Simulation summary

Q: What does GLLB-SC give for Li5Cl4Br (Immm) (+1.2% biaxial strain in the (010) plane)?
A: The computed energy band gap is 9.2 eV.

Task: estimate the HSE06@PBE result for SrAl2ZrO6 (R32).
Answer: computed energy band gap 5.5 eV

Q: What does GLLB-SC give for Ga2AlP3 (P3m1)?
A: The computed energy band gap is 2.7 eV.

Q: What does HSE06@PBE give for GaAl2PAs2 (Imm2)?
A: The computed energy band gap is 2.2 eV.